DFT results

## Co3Ni [I4/mmm], (100) surface, 7.0 Å film
BLYP results
WF: 4.12 eV

## CeOsSi3 [I4mm]
DFT (PBEsol) results
volume per atom: 17.2 Å³ per atom